When the reactant complex of the gas-phase oxygen transfer Ir(acac) + N2O → IrO(acac) + N2 (singlet; acac: acetylacetonate) is calculated with ωB97X-D3(BJ), the entropy at 298 K and 1 bar relative to the separated reactants is -150.1 J/(mol K), the Ir-N distance (shorter additional bond between the two reactants) is 1.94 Å, the Ir-N Mayer bond order (shorter additional bond between the two reactants) is 0.75, the Ir-N distance (longer additional bond between the two reactants) is 3.05 Å, the Ir-N Mayer bond order (longer additional bond between the two reactants) is 0.15 and the total Hirshfeld charge on the first reactant's atoms is -0.03 e.